Simulation summary

With r²SCAN, we obtain for an Ir atom dissolved interstitially in amorphous TaB2 (optimized from starting points in the largest free-volume pockets, avg. over sites) (remark: this method missed its lab check; a learned potential made the glass; other atoms move most in some hops; single hops understate the barrier to diffusion) a minimum single-hop barrier of 1.82 eV and an E_sol at the saddle point of the easiest hop, referenced to bulk Ir of 2.07 eV.
Calculations on an W atom dissolved interstitially in amorphous W4N (optimized from starting points in the largest free-volume pockets, avg. over sites) with PBEsol on r2SCAN geometries (remark: the same calculation in r2SCAN missed its lab check; a learned potential made the glass; single hops understate the barrier to diffusion) yield a minimum single-hop barrier of 1.34 eV and an E_sol at the saddle point of the easiest hop, referenced to bulk W of 2.95 eV.
With r²SCAN, we obtain for an extra W atom in amorphous Pd78Cu6Si16 (relaxed from the largest voids, mean over sites) (remark: this method missed its lab check; a learned potential made the glass; single hops understate the barrier to diffusion) a minimum single-hop barrier of 0.90 eV.
Calculations on an P atom dissolved interstitially in amorphous Ti42C17N41 (optimized from starting points in the largest free-volume pockets, avg. over sites) with RPBE on r2SCAN geometries (remark: the same calculation in r2SCAN missed its lab check; a learned potential made the glass; some hops end in hardly any well; single hops understate the barrier to diffusion) yield a minimum single-hop barrier of 1.20 eV and an E_sol at the saddle point of the easiest hop, referenced to bulk P of 1.93 eV.
With PBEsol on r2SCAN geometries, we obtain for an Ir atom dissolved interstitially in amorphous Ru72B28 (optimized from starting points in the largest free-volume pockets, avg. over sites) (remark: the same calculation in r2SCAN missed its lab check; a learned potential made the glass; single hops understate the barrier to diffusion) a minimum single-hop barrier of 2.02 eV.
Calculations on an Al atom dissolved interstitially in amorphous Ni50Zr50 (optimized from starting points in the largest free-volume pockets, avg. over sites) with PBEsol on r2SCAN geometries (remark: the same calculation in r2SCAN missed its lab check; a learned potential made the glass; single hops understate the barrier to diffusion) yield a minimum single-hop barrier of 1.02 eV.
With PBEsol on r2SCAN geometries, we obtain for an Cu atom dissolved interstitially in amorphous Ta40W35Si25 (optimized from starting points in the largest free-volume pockets, avg. over sites) (remark: the same calculation in r2SCAN missed its lab check; a learned potential made the glass; other atoms move most in some hops; the glass settled further at some sites; single hops understate the barrier to diffusion) a minimum single-hop barrier of 1.23 eV and an E_sol at the saddle point of the easiest hop, referenced to bulk Cu of 1.56 eV.
With PBEsol on r2SCAN geometries, we obtain for an Mo atom dissolved interstitially in amorphous Ti42Si8N50 (optimized from starting points in the largest free-volume pockets, avg. over sites) (remark: the same calculation in r2SCAN missed its lab check; a learned potential made the glass; other atoms move most in some hops; single hops understate the barrier to diffusion) a minimum single-hop barrier of 1.34 eV and an E_sol at the saddle point of the easiest hop, referenced to bulk Mo of 1.75 eV.
With r²SCAN, we obtain for an Bi atom dissolved interstitially in amorphous Ta2N (optimized from starting points in the largest free-volume pockets, avg. over sites) (remark: this method missed its lab check; a learned potential made the glass; the glass settled further at some sites; single hops understate the barrier to diffusion) a minimum single-hop barrier of 2.70 eV and an E_sol at the saddle point of the easiest hop, referenced to bulk Bi of 3.79 eV.
Calculations on an extra Li atom in amorphous WN (relaxed from the largest voids, mean over sites) with PBEsol on r2SCAN geometries (remark: the same calculation in r2SCAN missed its lab check; a learned potential made the glass; single hops understate the barrier to diffusion) yield a minimum single-hop barrier of 1.63 eV and an E_sol at the saddle point of the easiest hop, referenced to bulk Li of 0.37 eV.
Calculations on an Ru atom dissolved interstitially in amorphous Cu50Zr50 (optimized from starting points in the largest free-volume pockets, avg. over sites) with RPBE on r2SCAN geometries (remark: the same calculation in r2SCAN missed its lab check; a learned potential made the glass; some hops end in hardly any well; single hops understate the barrier to diffusion) yield a minimum single-hop barrier of 0.52 eV.
With RPBE on r2SCAN geometries, we obtain for an extra Rh atom in amorphous W39Si23N38 (relaxed from the largest voids, mean over sites) (remark: the same calculation in r2SCAN missed its lab check; a learned potential made the glass; the glass settled further at some sites; single hops understate the barrier to diffusion) a minimum single-hop barrier of 1.40 eV and an E_sol at the saddle point of the easiest hop, referenced to bulk Rh of 1.34 eV.